DFT results

CaGe2O5 (space group P-1) (+1% biaxial strain in the (100) plane) was studied in HSE06+BSE, where its refractive index at 589 nm with excitons equals 1.903.